DFT results

NaAc(SO4)2 (P-1); DFT-r2SCAN; calculated band gap: 6.7 eV
Sr2ZnBiP (Cmc21); r²SCAN+rVV10; calculated band gap: 0.0 eV
FrIF2 (R-3m); DFT-r2SCAN; calculated band gap: 3.0 eV
Y2RuPt (P4/mmm); DFT-r2SCAN; calculated band gap: 0.0 eV
Ag(NO3)2 (P21/c); DFT-HSE06; calculated band gap: 1.8 eV
SrCu4F12 (Im-3); DFT-r2SCAN; calculated band gap: 0.0 eV
Sr6AsS4 (Cmcm); DFT-HSE06; calculated band gap: 0.2 eV
LiPt3B (P-62m); DFT-r2SCAN; calculated band gap: 0.0 eV
Tl2Zn3RuF12 (R-3m); DFT-HSE06; calculated band gap: 2.6 eV
HfZn12 (I4/mmm); DFT-r2SCAN; calculated band gap: 0.0 eV
rock-salt YN (Fm-3m); DFT-HSE06; calculated band gap: 1.1 eV; vs observed: band gap = 1.5 eV
RbMnF4·H2O (C2/c); r²SCAN+U; calculated band gap: 2.1 eV
Sr2La2MgTi3O12 (P1); GW (G0W0@r²SCAN); calculated band gap: 4.1 eV
Cu2MnO5 (P-1); DFT-HSE06; calculated band gap: 1.3 eV
Li3CeZr2S6 (C2/m); DFT-HSE06; calculated band gap: 0.0 eV
PrEuCuS3 (Pnma); DFT-HSE06 (remark: 4f levels left out); calculated band gap: 1.2 eV